r²SCAN predicts that Hf3Ni4Ge4 (Immm, no. 71) has a Bader volume averaged over Hf sites of 13.7 Å3, a Bader volume averaged over Ni sites of 12.8 Å3 and a Bader volume averaged over Ge sites of 17.3 Å3.